Simulation summary

amorphous SiOCN with 11% H (modelled as Si40O40N18C10H14), one Kr atom
functional: transition-state theory on rev-vdW-DF2 on r²SCAN+rVV10 geometries
remark: not checked against measurements; the glass is a bond-switching model; may hold only below about 10^4 Pa; uncertain by an order of magnitude or more; a real film may be far more permeable
log10 of the permeability coefficient in mol/(m·s·Pa) at infinite dilution and 25 °C, median over 5 simulation cells: -42.6

gas-phase dissociative electron attachment e⁻ + ZrCpBr3 → ZrCpBr2⁻ + Br
functional: B2GP-PLYP-D3(BJ)//ωB97X-D3(BJ)
remark: not checked against measurements; a ground state's spin is unsure
0 K thermochemical threshold energy: 3.16 eV

the aqueous equilibrium [Co(OH)(H2O)5]²⁺ ⇌ [Co(OH)2(H2O)4]⁺ + H⁺
functional: PBE0-D3(BJ)/SMD//B3LYP-D4 with 12 explicit outer waters
remark: the same calculation in ωB97M-V/SMD missed its lab check; the method's mean absolute error on like measurements is 2.2 log units
ionisation constant pKa at 25 °C: 4.5

gaseous W(C2H4)(CO)4⁺, doublet, cation of: tetracarbonyl(ethylene)tungsten
functional: ωB97X-D3(BJ)
zero-point vibrational energy: 2.363 eV

bare (0001) face of ruthenium, reaction Ru(EtCp)(dmpd) → C14H19Ru* + H* (by C-H scission; Ru(EtCp)(dmpd) = (2,4-dimethylpentadienyl)(ethylcyclopentadienyl)ruthenium), 1.01 nm² cell
functional: r²SCAN+rVV10
dTS(C–H) of the bond cleaved in the reaction: 1.41 Å
lower bound on the magnitude of the imaginary vibrational frequency at the transition state: 825 cm^-1
ZPE contribution to the energy of the transition state measured from the separated reactants: -0.28 eV

amorphous In-Ga-Zn oxide (In:Ga:Zn = 1:1:2), In atom (bonded to 5 O; 3.79 Å from the defect) at an O vacancy holding one H (charge +1; as H on metal; the missing O was bonded to 1 Ga and 2 Zn; nearest metals Zn at 1.7 Å, Zn at 1.8 Å, Ga at 2.6 Å, Zn at 3.1 Å and Ga at 3.2 Å)
functional: HSE06 on r²SCAN geometries
remark: such values missed their lab check, which had only other elements; a learned potential made the glass
¹¹⁵In quadrupole coupling C_Q (eQV_zz/h): -318 MHz

wurtzite Al0.75Sc0.25N with La on 16.7% of the cation sites, stress-free, one quasi-random Al28Sc12La8N48 cell
functional: PBEsol
low-frequency dielectric constant for E ⊥ c, clamped cell: 13.44
c-axis static dielectric constant, strain-clamped: 17.01

intralayer interstitial S in free-standing monolayer PtS₂ (1T phase)
functional: r²SCAN+rVV10
remark: the same atoms are lower as another defect; such values missed their lab check
E(+2/+1) - E_VBM: -0.58 eV
E_CBM - E(+2/+1): 2.64 eV
ε(+2/+1) vs. vacuum: -7.26 eV
E(+1/0) - E_VBM: 0.49 eV
donor ionization energy (+1/0): 1.57 eV
ε(+1/0) vs. vacuum: -6.19 eV

gaseous CH, name: methylidyne
functional: ωB97M-V without VV10//ωB97X-D3(BJ)
μ_tot: 1.46 D

C in place of one Mo atom 1.5 Å below the Si-terminated Mo3Si(110) surface, C relaxes off the site
functional: r²SCAN+rVV10 on rescaled rev-vdW-DF2 geometries
remark: the same calculation in rev-vdW-DF2 missed its lab check on pure metals
energy cost of replacing one molybdenum atom by carbon, relative to gaseous CH₄ less 2 H₂ and to solid molybdenum: 4.07 eV
segregation energy E_seg with respect to the same type of site at a depth of 4.1 Å (negative if this site is favoured): -0.46 eV

the gas-phase reaction ReI5 → ReI4 + I
functional: a collision-limit estimate on CCSD(T)//PBE0-D3(BJ)
remark: not checked against measurements; a ground state's spin is unsure
upper limit of log10 k∞ (k∞ in s⁻¹) at 200 °C: 2.6
upper limit of log10 k∞ (k∞ in s⁻¹) at 300 °C: 5.2
upper limit of log10 k∞ (k∞ in s⁻¹) at 400 °C: 7.0

zero-bias (short-circuit) FE-HfO₂(001) (Pca2_1) capacitor with two SrO-terminated SrVO₃(001) contacts, 8 cation planes thick, cubic perovskite SrVO3 strained to fit the film, abrupt single-domain model, polarization counted from cubic fluorite
functional: PBEsol on r²SCAN+rVV10 geometries
remark: the same calculation in r2SCAN+rVV10 missed its lab check; the electrode is strained by up to 7.2%; sensitive to spin; includes any change in the interface's bonding
change in electron Schottky barrier height on polarization reversal (P away from minus toward the electrode): -0.44 eV

regular Zn-O bonding site near the all-amorphous interface of HfO₂ on InGaZn₄O₇, 0.2 Å into the amorphous HfO2 from interface 1, total charge 0, reaction: among the atoms of Zn-O + HF, a step that breaks Zn-O, Zn-O, Hf-O, Hf-F, Hf-O, Hf-O, Hf-F, Hf-O and O-H and forms Ga-O, Hf-O, Hf-O, Hf-O, Hf-F, Hf-F and O-H
functional: RPBE
remark: one path at one site in one model; not checked against measurements
relative energy of the initial state (zero: separated neutral site and HF gas molecule): -0.33 eV
final-state energy on the reaction path, measured from the unreacted neutral site and isolated HF: 0.44 eV

otherwise H-terminated Si(001)-2×1, band of the Ge-H stretch of GeH bonded to Ge and two Si (one mode per cell) at the reacting site after the step SnH4(g) → SnH3* + H* (at the two atoms of one dimer (bare Ge and bare Ge)), 2.4 nm² cell
functional: PBEsol
remark: not checked against measurements; the product may have lower forms
IR intensity per cell with the field normal to the surface: 17 km/mol

loss of one H atom from adsorbed SiH(CH₃)₂ to the Ir(111) surface, leaving Si(CH₃)₂* and H*
functional: harmonic transition-state theory on RPBE//rev-vdW-DF2
remark: no saddle was found on the path
decadic logarithm of the forward rate coefficient in s⁻¹ at 200 °C: 12.9
decadic logarithm of the forward rate coefficient in s⁻¹ at 300 °C: 13.0
decadic logarithm of the forward rate coefficient in s⁻¹ at 400 °C: 13.1
log10 of the reverse rate constant in s⁻¹ at 300 °C, per site at unit coverages: 3.8

the gas-phase reaction CrI3 → CrI2 + I
functional: a collision-limit estimate on ωB97M-V//PBE0-D3(BJ)
remark: not checked against measurements
upper limit of log10 k∞ (k∞ in s⁻¹) at 200 °C: 3.2
upper limit of log10 k∞ (k∞ in s⁻¹) at 300 °C: 5.6
upper limit of log10 k∞ (k∞ in s⁻¹) at 400 °C: 7.2

CH₃ on the mixed hafnium/nitrogen-terminated HfN (100) surface
functional: RPBE//rev-vdW-DF2
remark: the same calculation in rev-vdW-DF2 missed its lab check; the program warned about an electronic state
binding energy to the surface (negative if bound): -2.18 eV
formation energy referenced to gas-phase CH₄ and H₂: 0.19 eV

wurtzite aluminium nitride [P6₃mc], substitutional Ge impurity at the N site (Ge(N)), net spin 2 μB at charge +1 and 1 μB at charge 0
functional: HISS
ΔQ (+1/0): 1.66 amu^½ Å
peak atomic displacement for the +1/0 charge-state pair: 0.22 Å

InGaZnO₄ (indium gallium zinc oxide) [P2/m], substitutional Se impurity at the O site (Se(O)), with its cations ordered, on the O site with 2 Ga + 2 Zn neighbours at a mean 2.03 Å, net spin 1 μB at charge +1 and 0 μB at charge 0, in a metastable form at charge 0
functional: HISS
remark: one charge is never the lowest (negative U); such values missed their lab check
vertical emission energy for recombination of a conduction band electron with the defect in charge state +1: 1.48 eV
vertical defect-to-conduction-band transition energy, initial charge 0: 3.22 eV
vertical photoluminescence energy for hole capture at charge 0: 0.82 eV
E_abs for hole photoemission to the valence band from q = +1 (vertical): 2.57 eV

hydroxylated (101) surface of α-cristobalite SiO₂ with 4.9 single silanol groups nm⁻², etch step (*NH)3SiF + H(g) → (*NH)2SiF• + *NH2 (H• breaking the Si-N back bond, from the N side; NH in place of three of the site's O neighbours), 1.63 nm² cell
functional: RPBE//r²SCAN+rVV10
remark: not checked against measurements
adsorption energy before reaction (negative if bound): 0.09 eV
reaction energy relative to the separated reactants: 0.37 eV

F-adsorbed InP(110) (θ = 20.4 F/nm², initially adsorbate-free surface), 1.47 nm² cell
functional: HSE06//r²SCAN+rVV10
remark: a rebuilt layer, which a real surface needn't reach; r2SCAN+rVV10 missed its lab check on level shifts
shift of the vacuum level from the unmodified surface, relative to the potential deep in the slab: 0.38 eV

amorphous Si₃N₄ bearing 4.3 NH₂ groups and 4.3 NH groups per square nanometer, surface N atom (bonded to 2 H, and to C of the adsorbate; donating an H bond to N; 0.5 Å below the adsorbate-free surface's top heavy atom) beside reacted Mo(CO)6 (turned into C6H2MoNO6 (with NH2 from the slab, on Si)), coverage 0.86 per nm²
functional: r²SCAN+rVV10
remark: one small patch, and a learned potential made the glass; the surface is metastable, as it has a lower form; other products may be lower
minimum N–H bond length: 1.01 Å
N-H bond length (max): 1.02 Å
d(N–C_ads): 1.32 Å
H-bond distance between its own H and the accepting N atom: 2.13 Å

Si substituting for Ti at the coincidence interface of C54 TiSi2(001) with Ti-terminated TiN(111), one antisite atom per 1.38 nm², matched at 7:19 surface cells, rotated by 4.2°, TiN strained by -3.1% and -3.6%, with a the shortest axis and c the longest
functional: PBEsol
remark: the same calculation in r2SCAN missed its lab check; an idealized interface, with no sites tried inside the TiN; the host has moments that may be an artifact; the interface was relaxed in a higher electronic state; the conductor would break within itself first
Rice–Wang cohesion change ΔW_sep per antisite atom on the TiSi₂ fracture surface (negative means embrittling, positive means strengthening): -0.05 eV

atomic boron incorporated interstitially just below the (110)-oriented Ta surface, 1.6 B atoms/nm², most stable site up to 2.15 Å deep
functional: r²SCAN+rVV10 on rescaled rev-vdW-DF2 geometries
remark: the same calculation in rev-vdW-DF2 missed its lab check on pure metals
B absorption energy E_abs referenced to gas-phase BH₃ − 3/2 H₂ (negative values are exothermic): -1.29 eV
energy with respect to surface-adsorbed B: -0.06 eV